We ran AM05 on Pd3Co2 (Cmmm, orthorhombic) and found that its net moment is 0.95 μB per atom.